Formula	Symmetry	System	Functional	Remark	Result
Ag8Al3 (001) surface	C2/m	thickness t = 10.1 Å	LDA (VWN)	-	density of states within about 0.2 eV of the Fermi level 0.297 states/eV per atom
In8Se	I4/mmm	-	PET-OMAD-S (machine-learned potential)	without LO-TO splitting	highest zone-center phonon 103 cm⁻¹
Ba8N4BrClI2	P2/m	-	SevenNet-0 (machine-learned potential)	-	volume 30.9 Å³ per atom
BaMgLaBiO5	Imm2	-	WC	doubtful	electron effective mass 1.05 electron masses
HfNb2C2	C2/m	zirconium on the hafnium site, substituted fraction x = 1/7	r2SCAN	-	lattice constant a 5.432 Å; lattice constant b 9.875 Å; lattice constant c 3.231 Å; mean distance from the doped site to its 4 nearest neighbours 2.318 Å; change in volume per atom 0.272 %
TaCo2Al	Fm-3m	Sn substituting for Al, 1 in 8	optB86b-vdW	-	density of states within about 0.4 eV of the Fermi level 0.632 states/eV per atom; spin polarisation near the Fermi level -18.06 %; net spin moment of the cell 15.15 μB; largest spin moment on one atom 0.939 μB
Al3PAs2 (100) surface	C2	thickness t = 5.9 Å	r2SCAN	-	surface energy 0.99 J/m²
Ag10In3SnSb2	Pm	neutral indium-on-silver antisite (site 3 of 10), supercell of 32 atoms	r2SCAN	-	density of states within about 0.4 eV of the Fermi level 0.302 states/eV per atom
Ta3W13	Amm2	hafnium on the tantalum site (next to 2 Ta and 6 W), substituted fraction x = 1/6	PBEsol	-	density of states within about 0.4 eV of the Fermi level 0.399 states/eV per atom
CuZnTe2	P3m1	-	SevenNet-0 (machine-learned potential)	-	volume 27.8 Å³ per atom
orthorhombic Cu2GeSe3	-	ruthenium on the copper site, substituted fraction x = 1/10	SOGGA11	-	density of states within about 0.4 eV of the Fermi level 0.285 states/eV per atom
Ca2ZnO3	Immm	-	rigid-ion Morse (force field)	-	lowest optical phonon at the zone centre (negative if imaginary) -146.5 cm⁻¹
SrSn2Se3	Pmc2_1	-	r2SCAN	-	electron effective mass 0.20 electron masses
Sr2Pt3PdSi4	P-4m2	neutral silicon vacancy (site 1 of 3), 30-atom supercell, referenced to the pure elements	HSE06	doubtful: it includes the strain energy of another functional's geometry	formation energy 1.53 eV
SrLaSi3 (100) surface	Cmcm	thickness t = 9.0 Å	optB88-vdW	-	work function 2.71 eV
Bi3SbSe3Te3	Cm	tin on the bismuth site (site 1 of 3), substituted fraction x = 1/12	MS1	doubtful: it includes the strain energy of another functional's geometry	substitution energy 0.33 eV